* gaseous WClBr3, name: tribromochlorotungsten: ωB97M-V without VV10//ωB97X-D3(BJ) (remark: not checked against measurements) mean static electronic polarizability 18.9 Å³